Simulation summary

Compound	System	Functional	Remark	Result
Co-for-Cu substitution at the coincidence-site-lattice interface of θ-CuAl₂(001) (Al-terminated) and TaN(0001) (WC-type, Ta-terminated)	one solute atom per 1.08 nm², matched at 3:15 surface cells, rotated by 15°, TaN strained by 0.1% and -3.7%	PBEsol	the same calculation in r2SCAN missed its lab check; an idealized interface, with no sites tried inside the TaN; the conductor would break within itself first; the fracture surfaces are metastable	Rice-Wang change in work of separation per solute atom, solute on the CuAl₂ fracture surface (negative if embrittling) 0.16 eV
Mo substituting for Co at the coincidence interface of Si-terminated CoSi2(111) with Ru(0001)	one solute atom per 0.86 nm², matched at 7:13 surface cells, rotated by 5.2°, Ru strained by 2% and 2%	PBEsol	the same calculation in r2SCAN missed its lab check; an idealized interface, with no sites tried inside the Ru; the conductor would break within itself first	Rice-Wang change in cleavage work per impurity atom (negative when embrittling), impurity left on the Ru side of the cleaved interface 2.09 eV